DFT results

Formula; Symmetry; Case; Method; Remark; Density of states within about 0.4 eV of the Fermi energy [states/eV per atom]
chromium phosphide (Cr3P); I-4; +1.5% biaxial strain parallel to (001), zero out-of-plane strain; DFT-r2SCAN; doubtful: the average over energy may be far from the value at the Fermi level itself, and can even change the other way; 0.967
Co-Al compound CoAl5; R-3c; -; DFT-PBE; -; 0.564